Calculated properties

formula; system; theory; remark; log10 of the net turnover frequency in s⁻¹ at 150 °C, neglecting competing reactions; log10 of the net turnover frequency in s⁻¹ at 250 °C, neglecting competing reactions; log10 of the net turnover frequency in s⁻¹ at 350 °C, neglecting competing reactions; log10 of the net turnover frequency in s⁻¹ at 450 °C, neglecting competing reactions
methylated amorphous SiO2 with 2.8 Si-CH3/nm² and 1.4 OH/nm² (model of SiOCH); reaction OH* + tBuCOOH → O2CtBu* + H2O (tBuCOOH = pivalic acid), 1.45 nm² cell, gas at 10 Pa; transition-state theory on optB88-vdW//r²SCAN+rVV10; "r2SCAN+rVV10 missed its lab check on sticking probabilities; one patch of a glass that a learned potential made; the slab may have a lower form"; -2.7; -2.5; -2.3; -2.1
bare W(110) surface; reaction Si2Cl6 → Si2Cl3* + Cl* + Cl* + Cl* (in which further bonds part too), 1.13 nm² cell, gas at 10 Pa; transition-state theory on r²SCAN+rVV10; "this method missed its lab check on sticking probabilities; a lower, reacted state exists; other bonds change too"; 4.2; 4.1; 4.0; 3.7